Computed values

r2SCAN meta-GGA predicts that Ba2PtAuZn (space group #11) has a total DOS at the Fermi energy calculated with SOC of 0.63 per eV per atom.
r2SCAN meta-GGA predicts that BaCa2PtO5 (space group #71) has a conduction-band effective mass along a of 0.12 m_e, a c-axis electron effective mass of 3.6 m_e and a b-axis electron effective mass of 4.9 m_e.
r2SCAN+U predicts that Mg14AlCrO16 (space group Pmmm) has an average electron effective mass of 0.67 m_e.
r2SCAN+rVV10 gives C17H16O3S (space group #2) a volume of 9.1 Å³ per atom.
r2SCAN+U gives Y2BiFeO7 (space group Imma) a principal component of the electric field gradient at the bismuth site of 35.3 ×10²¹ V/m², an EFG asymmetry parameter η at the Bi site of 0.40, a Bi quadrupolar coupling magnitude of 361 MHz, a highest-frequency Bi NQR line of 59.3 MHz, a principal component of the electric field gradient at the iron site of -6.83 ×10²¹ V/m² and an EFG asymmetry parameter η at the Fe site of 0.95.
r2SCAN meta-GGA predicts that TiRuPtZn (space group #216) has a per-atom electron population of the occupied Zn(3d) states of 10 and a zinc 3d band centre (filled states only, Fermi level at zero) of -7.52 eV.
r2SCAN meta-GGA gives TaVNi (space group #74) a ΔEf of -0.18 eV per atom.
r2SCAN meta-GGA predicts that YAg3 (space group #223) has a principal component of the electric field gradient at the yttrium site of 0.00 ×10²¹ V/m², a principal component of the electric field gradient at the silver site of -6.65 ×10²¹ V/m² and an EFG asymmetry parameter η at the Ag site of 0.00.